At the DFT (PBEsol) level, a (110)-stacked superlattice of perovskite-structured CaTiO3 and CaHfO3 ((m, n) = (1, 1) cation layers, stress σ = 0, space group P21/c) (remark: not checked against measurements) shows a frequency of the lowest optical mode at Γ in the 40-atom cell without LO-TO splitting of 81 cm-1 and an ω_max(Γ) (optical modes, 40-atom cell, no LO-TO splitting) of 800 cm-1.
According to DFT (PBEsol), Ruddlesden-Popper Sr5Ti4O13 with 2 Zr for Ti in 2 formula units (lowest arrangement found, stress-free, space group Cc) (remark: not checked against measurements) has a frequency of the lowest optical mode at Γ in the 44-atom cell without LO-TO splitting of 55 cm-1 and an ω_max(Γ) (optical modes, 44-atom cell, no LO-TO splitting) of 820 cm-1.
According to DFT (PBEsol), Ruddlesden-Popper Sr4Ti3O10 with 2 Sr replaced by Ba per 2 formula units (lowest-energy configuration in the search, zero-stress geometry, symmetry Cm) (remark: not checked against measurements) has a frequency of the lowest optical mode at Γ in the 34-atom cell without LO-TO splitting of 49 cm-1 and an ω_max(Γ) (optical modes, 34-atom cell, no LO-TO splitting) of 798 cm-1.
At the DFT (PBEsol) level, anatase-phase TiO2 in which 3 Ta and 1 Li replace Ti atoms in a cell of 16 formula units (zero-stress geometry, most favorable configuration found, SG Pmm2) (remark: not checked against measurements) shows a frequency of the lowest optical mode at Γ in the 48-atom cell without LO-TO splitting of 41 cm-1 and an ω_max(Γ) (optical modes, 48-atom cell, no LO-TO splitting) of 980 cm-1.
At the DFT (PBEsol) level, Ruddlesden-Popper Sr5Ti4O13 with 4 Sr replaced by Ba per 2 formula units (most favourable arrangement found, vanishing stress tensor, Fmm2) (remark: not checked against measurements) shows a frequency of the lowest optical mode at Γ in the 44-atom cell without LO-TO splitting of 53 cm-1 and an ω_max(Γ) (optical modes, 44-atom cell, no LO-TO splitting) of 798 cm-1.
According to DFT (PBEsol), Sr-site co-substituted SrZrO3 perovskite (1 La + 1 Na, 8-f.u. cell) (Pm-symmetry configuration, lowest in energy of those found, stress σ = 0) (remark: not checked against measurements) has a frequency of the lowest optical mode at Γ in the 40-atom cell without LO-TO splitting of 66 cm-1 and an ω_max(Γ) (optical modes, 40-atom cell, no LO-TO splitting) of 775 cm-1.